{"formula": "Ag3ZnAl6", "sg": "P-3m1", "case": "neutral Al on the Ag site (site 2 of 2), 40-atom cell", "xc": "r2SCAN+rVV10", "DOS within ~0.4 eV of E_F [states/eV per atom]": 0.308}
{"formula": "Ca2Pd3Zn", "sg": "R-3m", "case": "neutral Pd on the Zn site, 24-atom cell, from the pure elements", "xc": "DFT-r2SCAN", "formation energy [eV]": 0.01}
{"formula": "Zr3Se4Te2", "case": "sheet", "xc": "DFT-HSE06", "remark": "doubtful", "ionisation energy [eV]": 5.46}
{"formula": "LaPd4Al", "sg": "Cmmm", "xc": "DFT-r2SCAN", "DOS within ~0.4 eV of E_F [states/eV per atom]": 0.338}
{"formula": "TiPdTe4", "sg": "P-3m1", "xc": "rVV10", "DOS within ~0.4 eV of E_F [states/eV per atom]": 0.702}
{"formula": "orthorhombic GdNiO3 (100) surface", "case": "10.9 Å film", "xc": "DFT-HSE06", "DOS within ~0.2 eV of E_F [states/eV per atom]": 0.051, "spin polarisation of the electronic states near the Fermi level [%]": 100, "maximum atom-resolved spin moment [μB]": 6.941}
{"formula": "K4OBr2 (100) surface", "sg": "I4/mmm", "case": "7.7 Å film", "xc": "r2SCAN+D4", "surface energy σ [J/m^2]": 0.25}
{"formula": "Al2BAs3", "sg": "Imm2", "xc": "DFT-r2SCAN", "lattice parameter a [Å]": 3.770, "b [Å]": 11.43, "cell parameter along the c axis [Å]": 5.464}
{"formula": "Mg6PtIn2", "sg": "P31m", "case": "Co substituting for Pt, 1 in 6", "xc": "DFT-HSE06", "DOS within ~0.4 eV of E_F [states/eV per atom]": 0.312}
{"formula": "TiAl3N4", "sg": "I4/mmm", "case": "(100) surface, 10.3 Å film", "xc": "HSE03", "computed band gap [eV]": 0.00}
{"formula": "HfPTe", "sg": "C2/m", "case": "neutral interstitial P, 30-atom cell, from the pure elements", "xc": "SevenNet-l3i5 (machine-learned potential)", "remark": "doubtful: it relaxed to a cell whose proportions differ from the given one's by over 8%", "formation energy [eV]": 2.06}
{"formula": "Ti6CuGa2", "sg": "P-62m", "xc": "PET-MAD-S 1.6 (machine-learned potential)", "shear modulus (VRH average) [GPa]": 57.41, "VRH Young's modulus [GPa]": 147.3, "elastic stiffness coefficient c11 [GPa]": 196.8, "elastic stiffness coefficient c12 [GPa]": 82.18, "elastic stiffness coefficient c13 [GPa]": 79.44, "elastic stiffness coefficient c33 [GPa]": 152.1}
{"formula": "Hf4Co7Ge6", "sg": "Im-3m", "case": "Ti substitutional on Hf, 1 in 8", "xc": "DFT-r2SCAN", "lattice parameter a [Å]": 7.757, "average distance from the dopant site to its 12 nearest neighbors [Å]": 2.734, "relative change in volume per atom [%]": -0.855}
{"formula": "Ge3Te4", "sg": "C2/m", "xc": "DFT-r2SCAN", "average volume per atom [Å³/atom]": 28.3}
{"formula": "PdCuGa", "sg": "I4mm", "xc": "DFT-PBEsol", "ΔH_f [eV atom⁻¹]": -0.36}
{"formula": "H2MnPCO6", "sg": "C2/m", "xc": "PBEsol+DMFT", "max. long-lived d moment (PM state) [μB]": 4.882, "highest instantaneous on-site magnetic moment of the d electrons [μB]": 4.893}
{"formula": "Mg3ZnPt6Si2", "sg": "R3m", "xc": "DFT-PBEsol", "bulk elastic modulus [GPa]": 170}
{"formula": "NiSi", "sg": "Pmmn", "case": "Mo substitutional on Ni, 1 in 16", "xc": "DFT-r2SCAN", "DOS within ~0.4 eV of E_F [states/eV per atom]": 0.239}
{"formula": "CaY2Te3", "sg": "P-3m1", "case": "neutral interstitial Y, 24-atom cell", "xc": "DFT-r2SCAN", "largest displacement of a host atom [Å]": 2.563}
{"formula": "Ag2Al", "sg": "C2/c", "case": "(100) surface, 10.6 Å film", "xc": "BEEF-vdW", "work function Φ [eV]": 4.38}
{"formula": "SnHgS2", "sg": "P-3m1", "xc": "HSEsol", "computed band gap [eV]": 0.48}
{"formula": "GdS2", "sg": "P21/c", "case": "(001) surface, 7.8 Å film", "xc": "DFT-PBEsol", "E_vac − E_CBM [eV]": 4.43}
{"formula": "CdI2-type CaI2", "case": "ultrathin sheet, 4 layers", "xc": "GW (G₀W₀@PBEsol)", "computed minimum direct band gap [eV]": 6.349}
{"formula": "Nb2C", "sg": "P-3m1", "case": "Y substitutional on Nb, 1 in 18", "xc": "r2SCAN+D3(BJ)-ATM", "substitution energy [eV]": 1.58}
{"formula": "Te4O4SeS3", "sg": "Cm", "xc": "SCAN0", "computed band gap [eV]": 3.14}
{"formula": "Mg3Zn3S5Se", "sg": "Cm", "case": "neutral S vacancy (site 2 of 3), 36-atom cell, from the pure elements", "xc": "PBEsol+D3", "remark": "doubtful: it includes the strain energy of another functional's geometry", "formation energy [eV]": 4.38}
{"formula": "MoSSe", "sg": "Pmmn", "case": "sheet, 2 layers", "xc": "HSE06+D3", "nearest-neighbor distance averaged over all atoms [Å]": 2.421, "z_max − z_min of the atomic positions [Å]": 9.801, "mean spacing of neighbouring layers [Å]": 6.459}
{"formula": "RaPtBr5Cl", "sg": "Cm", "xc": "DFT-r2SCAN", "remark": "doubtful", "average electron effective mass [m0]": 0.48}
{"formula": "La2CoPdC", "sg": "P4/mmm", "case": "Ag substitutional on Pd, 1 in 6", "xc": "DFT-PBEsol", "substitution energy [eV]": 0.74}
{"formula": "MgCu4P2", "sg": "P42/mnm", "case": "(001) surface, 9.3 Å film", "xc": "DFT-r2SCAN", "surface energy σ [J/m^2]": 0.98}
{"formula": "Ag2CdSiSeTe3", "sg": "Cm", "xc": "PET-OMat-S+D3(BJ) (machine-learned potential)", "lowest zone-centre optic mode frequency (negative when imaginary) [1/cm]": 15.77}
{"formula": "Zr2AgIn", "sg": "P4/mmm", "xc": "DFT (LDA)", "DOS within ~0.4 eV of E_F [states/eV per atom]": 0.814}